Computed values

Co₂O₃Sr (#65) | HSE12s (remark: doubtful: the cell isn't fully relaxed) | theoretical band gap Eg: 1.10 eV
Ge₃N₄ (#159), uniaxially strained by -1.2% along [112̄0] | DFT-LDA | theoretical direct band gap: 2.564 eV
PbS₄Sn (#14) | r²SCAN (remark: doubtful: the gap is so narrow that the bands may be inverted) | mh* (harmonic average over directions): 0.171 m_e
In2SSe2 (R-3m) | HSE06+D3 | theoretical direct band gap: 1.402 eV
Ti2CN4 (P-3m1) | GW (G0W0 from r²SCAN) | theoretical band gap Eg: 1.81 eV
Br₂I₂InKRb₂ (#10) | GGA-PBEsol | Voigt–Reuss–Hill shear modulus: 6.25 GPa | Hill Young's modulus EH: 16.35 GPa | maximum zone-centre vibrational frequency of the computational cell: 130.5 cm^-1 | E_mix (ref. Rb₂KInBr₄ and Rb₂KInI₄, both P2/m): 12.63 meV atom⁻¹ | ν (Hill average): 0.307 | polycrystalline longitudinal sound velocity: 2.466 km s⁻¹
MoReSSe₃ (#156) | HSE06+D3(BJ) | mean density of states in a window of roughly ±0.2 eV centred on EF: 0.347 states/eV per atom | Voigt–Reuss–Hill shear modulus: 50.88 GPa | Hill Young's modulus EH: 121.3 GPa | elastic tensor component C11: 179.9 GPa | elastic tensor component C12: 13.12 GPa | elastic tensor component C13: 33.75 GPa
ordered Ta₀.₅Nb₂.₅Ir (#139) | PET-OMat-S (machine-learned potential) (remark: without LO-TO splitting) | top zone-centre optical mode: 231 cm^-1
F₆LiSrZn (#149), (0001) in-plane biaxial strain of +1.5%, no out-of-plane cell relaxation | HSE | mean density of states in a window of roughly ±0.2 eV centred on EF: 0.945 states/eV per atom | energy difference ΔE with respect to the unstrained lattice: 2.333 meV atom⁻¹ | average of the two in-plane principal stresses (tension taken as positive): 1.720 GPa
Cd₆Se₇Zn (#160) | HSE | crystallographic density Dx: 5.448 g/cm3 | mean NN distance: 2.617 Å | unit cell dimension a: 4.296 Å | cell parameter along the c axis: 73.94 Å | ⟨d⟩ from the Se site to its 4 NNs: 2.635 Å
Al₂O₃ (#148) | GGA-PBEsol | theoretical direct band gap: 5.840 eV; vs expt.: Al2O3 (sapphire, R-3c): band gap 9.0 eV
GaCl2I (C2/m), at 1.5 GPa | DD-RSH-CAM | theoretical band gap Eg: 5.41 eV
tetragonal SrC2 (I4/mmm), +1% biaxial strain in the (100) plane, other dimensions held | TASK | theoretical band gap Eg: 2.65 eV
In2AsSb (I-42d) | r²SCAN | V/N: 31.7 A^3/atom
BaSrTi2N4 (I-4) | r²SCAN | V/N: 16.3 A^3/atom
HfP₂ (#129) | HSE | V/N: 16.3 A^3/atom